SnRh2Zr2 (P4/mbm); DFT (r2SCAN) (remark: metallic, and in good metals electrons carry most of the heat); Pugh ratio (K/G): 3.06; longitudinal sound velocity v_L: 5.01 km s⁻¹; transverse sound velocity: 2.39 km s⁻¹; v_m: 2.69 km s⁻¹; Debye temperature T_D: 302 K; glass limit of κ_lat: 0.77 W/m-K
Ce2Li2As2O (I4/mmm); DFT (r2SCAN); formation energy from the elements: -1.8 eV atom⁻¹
IrRhLu2 (Fm-3m); DFT (r2SCAN); DOS at E_F with SOC: 0.28 per eV per atom; cohesive energy with SOC: 6.04 eV atom⁻¹
PdCaSeO6 (P312); DFT (r2SCAN); modulus of rigidity (G): 60.1 GPa; elastic modulus: 155 GPa; Poisson's ratio: 0.29; ρ: 4.91 g/cm³; bulk modulus (K): 111 GPa; universal elastic anisotropy index: 0.71